Simulation summary

crystal; case; method; remark; E_B(Cu 2p3/2) (E_F = 0, calibrated to one experimental line) [eV]; Cu 2p3/2 core-level shift with respect to the substrate line [eV]; initial-state contribution to the Cu 2p3/2 core-level shift relative to the substrate peak [eV]; final-state (screening) contribution to the Cu 2p3/2 binding energy shift from the substrate line [eV]
bare Cu(111); "surface Cu atom (bonded to 9 Cu, and to F of the adsorbate; 0.1 Å above the adsorbate-free surface's top heavy atom; one of 3 alike) beside intact adsorbed GeF4, coverage 1.14 per nm²"; r2SCAN ΔSCF on r2SCAN+rVV10 geometries; "its lab check passed, but had no case like this; at best metastable, as a reacted form is lower"; 932.32; -0.48; -0.48; 0.00